{"compound": "CH₃CO* → CH₃C* + O* on Al/Rh-terminated RhAl(110)", "method": "r2SCAN+rVV10//rev-vdW-DF2", "remark": "not checked against measurements", "reaction energy for separately adsorbed reactants and products [eV]": 0.04}
{"compound": "non-crystalline SiO₂ with 4.1 surface OH groups per square nanometer", "system": "reaction [C4H9O3P]H* + HfI4 → [C4H9O3P]HfI3* + HI at a full inhibitor layer of butylphosphonic acid (bound by BuPO3H2 + OH* → PC4H10O3* + H2O; 3.4 per nm²), 1.45 nm² cell", "method": "r2SCAN+rVV10", "remark": "not checked against measurements; a chelated product may be lower; one patch of a glass that a learned potential made; the slab has a lower form", "reaction energy to the adsorbed products, relative to the separated reactants [eV]": -1.64, "reaction energy from the separated reactants to the separated products [eV]": -1.08}
{"compound": "bare Ru(0001) slab", "system": "reaction [C3H7O]* + Hf(NMe2)4 → NMe2* + [C3H7O]Hf(NMe2)3 (Hf(NMe2)4 = tetrakis(dimethylamido)hafnium) at a full inhibitor layer of isopropanol (bound by iPrOH → C3H7O* + ½ H2; 3.8 per nm²), 1.57 nm² cell", "method": "r2SCAN+rVV10", "remark": "not checked against measurements", "reaction energy to the adsorbed products, relative to the separated reactants [eV]": -0.63}
{"compound": "H₂* dissociation to 2 H* on (CH₃)₃CN/Mo(110) at a coverage of 2.9 (CH₃)₃CN/nm²", "system": "1.75 nm² cell", "method": "rev-vdW-DF2", "remark": "not checked against measurements; an adsorbed state may be short-lived; it may split as it lands", "reaction energy for separately adsorbed reactants and products [eV]": -1.16}